Calculated properties

Calculations on the (100) surface of Al6PAs5 (C2) (6.0 Å film) with DFT (LDA) yield an ionization energy of 5.66 eV.